BiPOS2 in P4/nmm was studied in BEEF-vdW, where its volume equals 19 Å³/atom.